Calculated properties

Q: What does vdW-DF2 give for a neutral W vacancy in W2Mo5 [I4/mmm] (35-atom cell, Mo-rich) (remark: doubtful: it includes the strain energy of another functional's geometry)?
A: The ΔEf is 1.80 eV.

Q: What does MACE-MPA-0 (machine-learned potential) give for a neutral v_O center (site 2 of 3) in O5Ta2 [Cmcm, orthorhombic] (O-rich limit, 42-atom supercell)?
A: The ΔEf is 3.06 eV.